Osmium substituting for indium in bixbyite indium oxide (charge +2, spin 3/2, on the In site with 6 O at a mean 2.18 Å, about S6 symmetry, nucleus: In with 6 O at 2.11 to 2.24 Å, 3.86 Å from the atom with the most spin, mean of 6 alike) was studied in PBEsol on HSE06 geometries, where its quadrupole coupling eQVzz/h of ¹¹⁵In equals -133 MHz and its net spin on the atom (in its Voronoi cell) equals 0.003 electrons.